DFT results

Ta3Co4Ag (P3m1) by r2SCAN → density of electronic states g(E) within roughly 0.2 eV on either side of the Fermi level 1.009 states/eV per atom, spin polarization around the Fermi energy -44.74 %, highest spin moment of any atom 2.016 Bohr magnetons
Ca3Au2AgTl3 (P-62m) by PET-OMAD-S (machine-learned potential) (remark: without LO-TO splitting) → highest optical phonon frequency at Γ 178 cm⁻¹